Simulation summary

formula; symmetry; system; theory; remark; CBM effective mass [m_e]; measured
HfTiO4; Pc; +1% uniaxial strain along [100]; DFT-PBE; doubtful: the differences between the cells may be largely numerical noise or rounding; 2.06; -
cadmium zirconate (CdZrO₃); R3c, #161; +3% strain along the [1-100] axis, no transverse cell relaxation; DFT-PBE; -; 0.41; -
CdZnSi4O10; Amm2; -; DFT-PBEsol; -; 0.40; -
titanium dibromide (TiBr₂); -; free-standing 2D crystal, uniaxial Δa/a0 = +2.4%, with a the shortest lattice vector; DFT (r2SCAN); doubtful: the gap is so narrow that the bands may be inverted; 1.78; -
ordered Ga₀.₅Al₁.₅O₃; Pm, #6; -; mBJ; -; 0.55; -
MgZnSSe; P3m1; at 6 GPa; DFT-PBEsol; -; 0.19; -
PbZnS2; P-6m2; -; DFT (LDA); -; 0.20; -
magnesium metatitanate (MgTiO₃); P4mm, #99; P = 15 GPa; PBE+U; -; 0.45; -
β-tridymite silicon dioxide; P6₃/mmc, #194; (10-10)-plane biaxial strain: -1.6%; PBE+D3(BJ); -; 0.61; SiO2 (amorphous): electron mass 0.5 m_e (film, tunnelling effective mass, thermally grown thin oxide, Fowler-Nordheim tunnelling)
GeScSbTe₄; -; free-standing 2D crystal; DFT-PBE; -; 0.42; -
scandium(III) chloride (ScCl₃); -; free-standing 2D crystal; DFT (LDA); -; 1.64; -
TiHfPb₂O₆; P4mm, #99; -; DFT (r2SCAN); doubtful; 1.08; -
ordered Ga₀.₂₅Al₀.₇₅As; Pm, #6; strained +2.25% in shear between [001] and [100]; DFT-PBE; -; 0.10; -
BiNbBr8; C2/m; -; PBE+D3(BJ); doubtful; 0.61; -
B₂NP; C2/m, #12; -; vdW-DF-cx; -; 0.28; -
alpha-lithium aluminum oxide; R-3m, #166; -; mBJ; -; 0.58; -
GeHf2O6; C222; -; DFT-PBE; -; 0.63; -
GaY₂N₃; I4/mmm, #139; -; WC; -; 0.24; -
KGeI3; Pm-3m; -; DFT-PBEsol; doubtful: the gap is so narrow that the bands may be inverted; 0.05; -
cubic cesium lead tribromide; -; -; DFT-PBEsol; -; 0.19; -
beta-silicon carbide; -; +2.4% strain along the [001] axis, no transverse cell relaxation; DFT (LDA); -; 0.30; unstrained SiC (3C, F-43m): electron mass 0.32 m_e (conductivity)
InAlSc₈N₁₀; P4/m, #83; strained +3% in shear between [110] and [001]; DFT-PBEsol; doubtful; 0.36; -
AlGaZnO₄; Imma, #74; (001)-plane biaxial strain: +1.2%; PBE+D3(BJ); -; 0.29; -
BiCl; C2/m; -; r²SCAN+rVV10; -; 0.21; -
Al₅InN₆; P3m1, #156; strained +1.8% in shear between [0001] and [11-20]; RPBE; -; 0.41; -
Mo₂W₂SSe₇; P3m1, #156; -; GFN1-xTB (tight binding); doubtful; 1.06; -
ordered Sn₀.₂₅Si₀.₇₅O₂; P3, #143; P = 1.5 GPa; WC; -; 0.85; -
AlGaInP₃; Cm, #8; -; DFT-PBE; -; 0.15; -
layered lithium niobite; -; P = 1.5 GPa; PBE+SOC; -; 1.65; -
ScBCO; -; free-standing 2D crystal, in the InBCO lattice; DFT-PBE; -; 1.08; -
Ti₂SrCaO₆; P4mm, #99; (001)-plane biaxial strain: -3%; DFT-PBE; -; 0.78; -
Pt₂Ti₂GeSi; R3m, #160; (0001)-plane biaxial strain: +0.8%; DFT-PBE; -; 0.57; -